Simulation summary

At the SevenNet-0 (machine-learned potential) level, hexagonal TaAuZn4 intermetallic (P6/mmm, #191) shows a bulk elastic modulus of 143 GPa.
At the SevenNet-l3i5 (machine-learned potential) level, tetragonal Cd5OTe4 (I-4m2, #119) shows a bulk elastic modulus of 41 GPa.
According to HSE06, tetragonal zirconium tantalum silicide ZrTaSi (P4/nmm, #129) has a bulk elastic modulus of 169 GPa.
At the PBEsol level, monoclinic SrZrGe2O7 (C2, #5) shows a bulk elastic modulus of 114 GPa.
At the PET-OMat-S (machine-learned potential) level, hexagonal yttrium iridium phosphide YIrP (P-62m, #189) shows a bulk elastic modulus of 154 GPa.
At the PBEsol level, tetragonal indium gallium aluminum arsenide InGa2Al2As5 (I-4m2, #119) shows a bulk elastic modulus of 67 GPa.
According to PBEsol, hexagonal LaPt3Cu2 intermetallic (P6/mmm, #191) has a bulk elastic modulus of 174 GPa.
At the HISS level, triclinic Ag2InGaSSe3 (P1, #1) shows a bulk elastic modulus of 57 GPa.
At the PBEsol level, BaBi2O6 (P-31m) shows a bulk elastic modulus of 75 GPa.
At the PBEsol level, SrCaRuH6 (F-43m) shows a bulk elastic modulus of 56 GPa.
At the PET-OMat-S (machine-learned potential) level, In5N2P2Sb (R3m) shows a bulk elastic modulus of 60 GPa.
As measured, GaN (wurtzite, P63mc) at ambient pressure has a bulk modulus of 210 GPa (Brillouin scattering). According to r2SCAN, zinc-blende GaN (F-43m) (at 6 GPa) has a bulk elastic modulus of 222 GPa.
At the PET-OMat-S (machine-learned potential) level, cubic lithium tantalum sulfide Li3TaS4 (P-43m, #215) shows a bulk elastic modulus of 11 GPa.
At the PET-MAD-S 1.6 (machine-learned potential) level, tetragonal Al2SiS (I-42d, #122) shows a bulk elastic modulus of 71 GPa.
At the EAM (force field) level, orthorhombic Ni5AuPd2 intermetallic (Cmmm, #65) shows a bulk elastic modulus of 140 GPa.
According to HSE12s, tetragonal lanthanum yttrium phosphide LaYP2 (P4/mmm, #123) has a bulk elastic modulus of 83 GPa.